Simulation summary

* monoclinic Zr₂SnO₅ in No. 4: r2SCAN rigidity modulus 60 GPa, Young modulus 149 GPa